According to binary-encounter-Bethe (BEB) theory on G0W0 levels//ωB97X-D3(BJ), gaseous GaMe2(CF3) (name: dimethyl(trifluoromethyl)gallium) (remark: not checked against measurements) has an E(σ_max) for electron-impact ionization of 92 eV.
According to rev-vdW-DF2//r2SCAN+rVV10, the removal of one surface atom as AsCl3(g) on initially bare GaAs(110), after adsorbing 13.3 Cl per nm² (1.35 nm² cell) (remark: not checked against measurements; a rebuilt layer, which a real surface needn't reach; an upper bound) has a removal energy at the easiest site found, with any ligands taken from the surface of 2.70 eV.
According to HISS, the complex formed by an arsenic atom occupying a silicon lattice site and a carbon atom occupying an oxygen lattice site in quartz (silica) (P3_221, No. 154) (total magnetic moment 0 μB for q = +1 and 1 μB for q = 0) (remark: it has rearranged away from the named sites; the same atoms are lower as another defect) has a ΔQ (+1/0) of 2.57 amu^½ Å and a maximum ionic displacement between the +1 and 0 charge states of 0.29 angstrom.
According to HSE06 (relaxed in HSE06), amorphous InGaZnO4 with one O atom replaced by F (O site, original bond lengths 1.83 Å (Ga), 1.93 Å (Zn), 1.96 Å (Zn)) (remark: a learned potential made the glass; not checked against measurements; one site in one model; includes a lasting rearrangement of the glass) has a Fermi level, counted upwards from the conduction band minimum, at which the ion takes two electrons and parts into a neutral O vacancy and a distant ion (charge +1) of 0.73 eV.
According to LAK on r2SCAN geometries, an O atom (bonded to 4 In; 2.93 Å from the defect) at an O vacancy (charge 0; the missing O was bonded to 3 In and 1 Zn; nearest metals In at 2.0 Å, In at 2.1 Å, In at 2.5 Å, Zn at 2.8 Å and In at 3.0 Å) in amorphous indium-zinc oxide (2:1 In:Zn) (remark: such values missed their lab check; a learned potential made the glass; it may ionize in a larger cell) has an oxygen-17 quadrupolar coupling C_Q of 1.56 MHz.
According to hybrid DFT (HSE06), the complex formed by a zirconium atom occupying an aluminum lattice site and an interstitial hydrogen atom in alpha-alumina (R-3c, No. 167) (Q = -2, S = 1, ~C3) has a net unpaired spin on all aluminum atoms combined of 0.12 electrons, a net unpaired spin on all hydrogen atoms combined of 0.13 electrons, a net unpaired spin on all oxygen atoms combined of 0.54 electrons and a net unpaired spin on all zirconium atoms combined of 1.21 electrons.
At the DFT (r2SCAN) level, an O vacancy with added 2 H near the interface of La-doped HfO2/SiO2 on Si(001) (interface 2, first SiO2/HfO2 contact, 0.2 Å inside a-HfO2) (remark: one site in one model; includes a wider rearrangement of the stack; a lower structure may be missing; not checked against measurements) shows a passivation energy relative to H2 molecules (negative if exothermic) with the Fermi level at Si midgap of 0.32 eV.
At the RPBE on r2SCAN+rVV10 geometries level, an MFM capacitor at V = 0 (film: Pca21 Hf0.5Zr0.5O2 (001), both electrodes: TaN (111) with Ta termination) (8 cation layers thick, ordered alloy, rock-salt TaN strained to match the film, abrupt interfaces, single domain, polarization referenced to cubic fluorite, 1/2 extra H per outermost cation at the top interface, polarization pointing away from that interface) (remark: the same calculation in HSE06 missed its lab check) shows an n-type Schottky barrier with polarisation pointing away from the interface of 0.78 eV, an n-type SBH (polarization into the interface) of 1.65 eV, a hole SBH at the interface on the tail side of the polarization vector of 3.39 eV and a Φp (P pointing toward the interface) of 2.52 eV.
According to LAK ΔSCF on r2SCAN geometries, an O atom (neighbours In at 2.08 Å (which has 5 O), In at 2.18 Å (5 O), In at 2.19 Å (5 O), In at 2.27 Å (5 O); 2.58 Å from the defect) at an O vacancy holding one H (charge +1; as H on metal; the missing O was bonded to 4 In; nearest metals In at 1.9 Å, In at 2.2 Å, In at 2.2 Å, In at 2.7 Å and In at 3.4 Å) in amorphous In2O3 (remark: not checked against measurements; a learned potential made the glass; without the cell's charged background, about 0.2 eV higher per unit of positive charge) has an O 1s core-level binding energy shift relative to the O average in the defect-free film of 0.75 eV.
According to PBEsol ΔSCF on r2SCAN geometries, an added O atom (bonded to 5 Ti at 2.07 to 2.31 Å; in the electrode's outer plane) at O on N's site (in the electrode's outer plane) in a stack of monoclinic ZrO2(010) sandwiched between TiN(001) electrodes with an excess of 5.5 O atoms/nm² (remark: atoms' shifts narrowly missed their lab check; one small model of the interface; the oxide's binding energies are probably too high) has an O 1s CEBE (zero at EF, scale calibrated to one measured line) of 530.61 eV.
At the PBEsol on r2SCAN geometries level, Ni migration by the vacancy mechanism in RuTi (Pm-3m) (on Ti's site, paired with a vacancy of Ti, rich limits set by the pure elements or spontaneous vacancies, ignoring other compounds) (remark: the same calculation in r2SCAN missed its lab check; an upper bound; diffusion in real samples may be far faster) shows an activation energy of diffusion with equilibrium vacancies, Ru-rich of 5.06 eV and an activation energy of diffusion with equilibrium vacancies, Ti-rich of 6.57 eV.
According to PW6B95-D3(BJ)//ωB97X-D3(BJ) (ωB97X-V for some structures), the gas-phase protolysis Ru(Me-amd)2(CO)2 + HN(CH3)2 → Ru(N(CH3)2)(Me-amd)(CO)2 + HMe-amd (HMe-amd: N,N'-dimethylacetamidine, Me-amd: N,N'-dimethylacetamidinate) (remark: the same calculation in ωB97M-V missed its lab check on transition metals' reaction enthalpies) has a 298 K reaction enthalpy of 109.2 kJ mol⁻¹.
According to hybrid DFT (HSE06), a barium atom occupying an aluminum lattice site in magnesium aluminate spinel (remark: a lower state may be missing; a further charge may be stable; not checked against measurements) has a most positive stable charge of 2 e and a lowest stable charge state of -1 e.
At the DFT (r2SCAN) level, InSb:Hg (F-43m, N_Hg = 4.5×10²⁰ cm⁻³, 3.12% of In sites) (without spin-orbit coupling, r2SCAN+rVV10 cell size and shape kept as before doping, periodically spaced neutral dopants) (remark: not checked against measurements) shows a free-hole-to-acceptor ratio p/NA of 1.
At the TASK on r2SCAN geometries level, InN:S (P63mc, [S] = 2.0×10²¹ cm⁻³, 6.25% of N sites) (neutral dopants in a periodic supercell, undoped r2SCAN lattice parameters, without SOC) (remark: not checked against measurements) shows an impurity potential seen by electrons 1.44 eV from EC at a crystal momentum transfer of 0.55 Å⁻¹ (rms matrix element × V_cell) of 41 eV Å³.
At the DD-PBE0 on HSE06 geometries level, the complex formed by an indium atom occupying a hafnium lattice site and a titanium atom occupying a hafnium lattice site in m-hafnium oxide (charge 0, spin 1/2, about C1 symmetry, nucleus: Hf with 7 O at 2.03 to 2.24 Å, 3.94 Å from the atom with the most spin) (remark: hardly checked against measurements for such a metal; a lower, rearranged state exists; the isotropic part lacks core polarization) shows an isotropic hyperfine coupling constant of ¹⁷⁷Hf of -2.00 MHz and a dipolar ¹⁷⁷Hf hyperfine coupling constant T (A∥ = a_iso + 2T) of -0.05 MHz.
According to DFT (r2SCAN), Be on Ga's site in zinc-blende GaSb (F-43m) (charge -1, Td symmetry, atom: the defect's Be, with 4 Sb as neighbours) has a largest eigenvalue of the on-site force-constant matrix (all other atoms held fixed) of 6.03 eV/Å², an on-site IFC (intermediate axis, other atoms fixed) of 6.02 eV/Å² and an on-site IFC (softest axis, other atoms fixed) of 6.00 eV/Å².
According to r2SCAN+rVV10, the reaction Sn (adatom) + Al (top layer) → Sn (top layer) + Al (adatom) (incorporation of an adatom) on bare AlAs(110) (cell area 1.36 nm²) (remark: charges from the smooth valence density) has a Bader charge of the Sn atom (as an adatom) of 0.00 e and a Bader charge of the Sn atom (in the top layer) of 0.67 e.
At the hybrid DFT (HSE06) level, Hf0.5Zr0.5O2 (polar orthorhombic, Pca2_1) co-doped with Ga on 3.12% and Sc on 3.12% of cation sites, with charge-compensating vacancies on 1.56% of the O sublattice (fully relaxed, one Hf15Zr15GaScO63 special quasirandom structure (SQS), single-domain, x_1 along the long axis and x_3 along P, with P referenced to fluorite) (remark: not checked against measurements) shows an elastic tensor component C44 of 82 GPa, an elastic tensor component C55 of 73 GPa and an elastic tensor component C66 of 113 GPa.
According to optB86b-vdW on r2SCAN geometries, vacancy-mediated gold diffusion in ruthenium monosilicide (Pm-3m, No. 221) (on the Si sublattice, in a pair with one Si vacancy) (remark: not checked against measurements; activation energies built on it missed their lab check) has an activation energy for migration in three dimensions of 2.00 eV and a highest transition-state energy among the impurity hops, referenced to the ground-state impurity–vacancy complex of 2.00 eV.
According to ωB97M-V/C-PCM//B3LYP-D4, the wet-etch step in which aqueous F⁻ breaks the Ge-O bond of Ge(OH)3-OSiH3 (cluster model for SiGe oxide) (6 extra explicit H2O, [etchant] = 1 M, associative pathway) (remark: this method missed its lab check) has a ΔG of the reactant complex vs. separated reactants (25 °C) of 1.6 kJ mol⁻¹, a G(TS1) − G(separated reactants) for Ge–F formation at 25 °C of 20.3 kJ mol⁻¹, a ΔGIM relative to the sum of the isolated reactants (adduct intermediate, T = 25 °C) of -10.1 kJ mol⁻¹, a ΔG(isolated reactants → transition state 2) for cleavage of the Ge–O bond at 25 °C of 45.8 kJ mol⁻¹ and a ΔGPC relative to isolated reactants (T = 25 °C) of 6.5 kJ mol⁻¹.
At the B3LYP-D4/C-PCM level, the fourth intermediate in the aqueous cleavage of the Si-Ge bond of SiF3-Ge(GeH3)3 (a cluster model of SiGe) by F⁻ (3 further explicit waters, etchant at 1 mol/L, associative path; at this point: with the bond broken and a new group on the center) shows a Si–Ge(leaving group) distance of 5.023 angstrom, a length of the new Si-O bond of 1.675 angstrom and an angle between the newly bound group and the leaving group at the reaction center of 50 °.
According to LAK on r2SCAN geometries, an O atom (bonded to 1 In and 2 Ga; 2.47 Å from the defect) at an O vacancy holding one H (charge +1; as H on metal; the missing O was bonded to 1 In and 3 Ga; nearest metals Ga at 1.9 Å, Ga at 2.1 Å, Ga at 2.5 Å, In at 2.5 Å and Ga at 3.2 Å) in amorphous In-Ga-Zn-O (In:Ga:Zn = 1:4:1) (remark: such values missed their lab check; a learned potential made the glass) has an oxygen-17 quadrupolar coupling C_Q of 5.28 MHz.
According to TASK on r2SCAN geometries, Zn2SnO4 (P4122) with substitutional Cl_O on 1.56% of O sites, 7.7×10²⁰ /cm³ (periodic array of neutral dopants, site beside 3 Zn and 1 Sn, at the undoped r2SCAN lattice, no spin-orbit coupling) (remark: the same calculation in HSE06 missed its lab check) has a theoretical doping-induced change in the separation of the host-like conduction and valence band edges of -0.010 eV.